formula	space group	system	functional	bulk modulus B [GPa]
YRhC	P42/mmc	on the lattice of YCoC	DFT (r2SCAN)	201
Zr$_{3}$CN$_{2}$	P-3m1, No. 164	-	PET-OMat-S (machine-learned potential)	225